DFT results

* Sc2TiRh5B2 (space group P4/mbm): r2SCAN meta-GGA electrons per atom (filled shells, Sc 3d) 1.7, band centre from the Fermi level (filled shells, Sc 3d) -2.95 eV, electrons per atom (filled shells, Ti 3d) 2.7, band centre from the Fermi level (filled shells, Ti 3d) -2.77 eV, electrons per atom (filled shells, Rh 4d) 8.2, band centre from the Fermi level (filled shells, Rh 4d) -3.49 eV
* Sr2AlMoO6 (space group I4/mmm): r2SCAN+U distance to the next valence band of its spin 1.41 eV
* CrWO4 (space group Pc): r2SCAN+U electron density of states mass 3.2 m_e, effective density of conduction states at 300 K 1.5e+20 per cm³, distance to the next conduction band of its spin 0.00 eV, distance to the conduction bottom of the other spin 0.71 eV, hole mass 2.1 m_e, hole density of states mass 1.4 m_e
* Li4GaTaO6 (space group C2): r2SCAN meta-GGA hole mass (at 2° from the normal to the ab plane) 1.5 m_e, hole mass (at 2° from a) 3.6 m_e, hole mass (along b) 8.4 m_e
* Ca2NiSn8 (space group P4/mmm): r2SCAN meta-GGA electrons per atom (filled shells, Ni 3d) 8.9, band centre from the Fermi level (filled shells, Ni 3d) -2.11 eV, electrons per atom (filled shells, Sn 5s) 1.6, band centre from the Fermi level (filled shells, Sn 5s) -7.08 eV, electrons per atom (filled shells, Sn 5p) 2.7, band centre from the Fermi level (filled shells, Sn 5p) -3.22 eV
* CaAgCl4 (space group I41md): r2SCAN+rVV10 nearest neighbours (Ag–Cl) 2.46 Å, nearest neighbours (Ca–Cl) 2.70 Å
* HfNbSb (space group Pnma): r2SCAN meta-GGA mean Bader basin volume (Hf) 16.7 Å³, mean Bader basin volume (Nb) 18.5 Å³, mean Bader basin volume (Sb) 26.6 Å³
* Li3Ce2AgS6 (space group C2/m): r2SCAN meta-GGA formation energy -1.6 eV/atom